DFT results

PBEsol predicts that the Ir_In defect in cubic InTe (Fm-3m, no. 225) (on 1 of 16 sublattice sites) (remark: doubtful) has a substitution energy of 0.7 eV.